{"compound": "freestanding (001)-oriented Hf0.5Zr0.5O2 thin film 8 cation layers thick, cut from the ferroelectric orthorhombic Pca2_1 phase", "system": "pristine surfaces, after in-plane lattice relaxation, polar axis [001], Hf and Zr occupying alternate planes, areas and face polarity assigned from the unrelaxed cut", "method": "r2SCAN+rVV10", "remark": "not checked against measurements; the film left that phase as it relaxed, and what it became depends on the search", "effective coordination number in cation layer 7, counted from the positively polarized surface": 6.2, "effective coordination number in cation layer 8, counted from the positively polarized surface": 5.1}
{"compound": "a free-standing (011) film of 8 cation layers cut from polar orthorhombic (Pca21) HfO2", "system": "polar axis c, with 1 H2O taken up on each face and 1 × (H⁺ taken off on the positive face and H⁺ added on the negative face) per 37 Å² cell", "method": "r2SCAN+rVV10", "remark": "not checked against measurements", "effective coordination number in cation layer 7, counted from the positively polarized surface": 6.7, "effective coordination number in cation layer 8, counted from the positively polarized surface": 5.8}
{"compound": "freestanding (110)-oriented ZrO2 thin film 8 cation layers thick, cut from the ferroelectric orthorhombic Pca2_1 phase", "system": "polar c axis, -3% in-plane biaxial strain, unpassivated", "method": "r2SCAN+rVV10", "remark": "not checked against measurements; it may have no barrier to the lower form; only metastable", "CN_eff (cation layer 7 from the higher-E_vac side)": 6.6, "CN_eff (cation layer 8 from the higher-E_vac side)": 5.3}